Within r²SCAN, tetragonal VZn2 in I4/mmm is found to have an electrons per atom (filled shells, V 3d) of 4.2, a band centre from the Fermi level (filled shells, V 3d) of -1.56 eV, an electrons per atom (filled shells, Zn 3d) of 10 and a band centre from the Fermi level (filled shells, Zn 3d) of -7.66 eV. Within r²SCAN, cubic VMnRuAl in F-43m is found to have a log moment slope with log volume of 4.36 and a hydrostatic bulk modulus of 161 GPa. Within r²SCAN, tetragonal TiPd2Pt in P4/mmm is found to have a shear modulus of 105 GPa, a Young's modulus of 271 GPa, a Poisson ratio of 0.29, a density of 12.7 g/cm³, a hydrostatic bulk modulus of 219 GPa and a universal anisotropy index of 0.37. tetragonal VCrRhPt in I-4m2 was studied in r²SCAN, where its elastic constant (C11) equals 274 GPa, its elastic constant (C12) equals 160 GPa, its elastic constant (C13) equals 145 GPa, its elastic constant (C33) equals 355 GPa, its elastic constant (C44) equals 147 GPa and its elastic constant (C66) equals 169 GPa. Within r²SCAN, tetragonal NiPd6In in P4/mmm is found to have a magnetisation of 0.18 T and a spin polarisation at Fermi level of -39 %. Within r2SCAN+U, Sr3NiFe2O9 in P-3m1 is found to have a site moments (Ni) of 1.30 μB and a site moments (Fe) of 3.21 μB. MoCr4Pt in F-43m was studied in r²SCAN, where its interband ε2 (0.5 eV) equals 96, its interband ε2 (0.75 eV) equals 68, its interband ε2 (1 eV) equals 58, its interband ε2 (1.25 eV) equals 50, its interband ε2 (1.5 eV) equals 45 and its interband ε2 (2 eV) equals 40. Within r²SCAN, tetragonal CaY3Zn2 in P4/mmm is found to have a site moments (Ca) of 0.11 μB. Within r²SCAN, tetragonal WNi2Zn in P4/mmm is found to have a mean Bader charge (W) of 0.50 e, a mean Bader charge (Ni) of -0.34 e and a mean Bader charge (Zn) of 0.19 e. tetragonal Fe3Ni in P4/mmm was studied in r²SCAN, where its permittivity at 633 nm (ε1) equals -3.0 and its permittivity at 633 nm (ε2) equals 18. Na2UNpO6 in P21/c was studied in r2SCAN+U, where its mean Bader basin volume (Na) equals 8.6 Å³, its mean Bader basin volume (U) equals 15.6 Å³, its mean Bader basin volume (Np) equals 15.3 Å³ and its mean Bader basin volume (O) equals 15.4 Å³. hexagonal GeS in P63mc was studied in r2SCAN+rVV10 shifted to the HSE06 gap, where its refractive index at 589 nm (across c) equals 3.16 and its refractive index at 589 nm (along c) equals 3.08. Experiment gives GeS (Pnma) a refractive index of 3.267 (at 589 nm) and a refractive index of 3.48 (at 589 nm). Within r²SCAN, La2Mg3Zn2 in C2/m is found to have an electrons per atom (filled shells, La 5d) of 2.9, a band centre from the Fermi level (filled shells, La 5d) of -1.44 eV, an electrons per atom (filled shells, La 4f) of 0.1, a band centre from the Fermi level (filled shells, La 4f) of -0.90 eV, an electrons per atom (filled shells, Zn 3d) of 9.9 and a band centre from the Fermi level (filled shells, Zn 3d) of -7.35 eV. trigonal PbLa2I2 in P-3m1 was studied in r2SCAN shifted to the HSE06 gap + spin-orbit coupling, where its theoretical onset above band gap equals 0.39 eV, its onset of direct absorption at 10 per μm equals 0.73 eV, its direct absorption at 589 nm equals 20 per μm and its efficiency of an ideal solar cell 0.5 μm thick by direct absorption equals 0.7 %. tetragonal Cs2EuI4 in I4/mmm was studied in HSE, where its theoretical least direct gap equals 3.01 eV and its theoretical band gap with spin-orbit coupling equals 2.71 eV. Within r²SCAN, tetragonal Hf2Ta2Ir in I4/mmm is found to have a mean Bader basin volume (Hf) of 14.2 Å³, a mean Bader basin volume (Ta) of 19.7 Å³ and a mean Bader basin volume (Ir) of 23.9 Å³.